{"compound": "amorphous In-Ga mixed oxide with a molar In-to-Ga ratio of 1:1", "system": "metal with a share of the trapped electrons at an O vacancy (charge 0)", "method": "HSE06 on r2SCAN geometries", "remark": "such values missed their lab check; a learned potential made the glass; some sites may ionize in a larger cell; some sites aren't minima in HSE06; some sites include a lasting rearrangement of the glass", "size of the quadrupole coupling C_Q of ⁷¹Ga (mean over 30 sites where that is Ga) [MHz]": 19.3, "size of the quadrupole coupling C_Q of ⁷¹Ga (lowest of 30 sites where that is Ga) [MHz]": 9.8, "size of the quadrupole coupling C_Q of ⁷¹Ga (highest of 30 sites where that is Ga) [MHz]": 40.2, "scatter (1σ) of the size of the quadrupole coupling C_Q of ⁷¹Ga (over 30 sites where that is Ga) [MHz]": 5.8, "size of the quadrupole coupling C_Q of ⁷¹Ga (mean over the 24 sites where it's bonded to 3 O) [MHz]": 20.0, "size of the quadrupole coupling C_Q of ⁷¹Ga (mean over the 6 sites where it's bonded to 4 O) [MHz]": 16.7}
{"compound": "amorphous indium gallium zinc oxide with an atomic ratio of In:Ga:Zn = 1:1:2", "system": "nearest metal to an H on metal at an O vacancy holding one H (charge -1; with two electrons trapped on metals)", "method": "HSE06 on r2SCAN geometries", "remark": "such values missed their lab check; a learned potential made the glass; most sites may ionize in a larger cell; some sites include a lasting rearrangement of the glass; most sites are probably less stable than at charge +1", "size of the quadrupole coupling C_Q of ⁷¹Ga (mean over 10 sites where that is Ga) [MHz]": 16.1, "size of the quadrupole coupling C_Q of ⁷¹Ga (lowest of 10 sites where that is Ga) [MHz]": 3.8, "size of the quadrupole coupling C_Q of ⁷¹Ga (highest of 10 sites where that is Ga) [MHz]": 30.0, "scatter (1σ) of the size of the quadrupole coupling C_Q of ⁷¹Ga (over 10 sites where that is Ga) [MHz]": 7.3}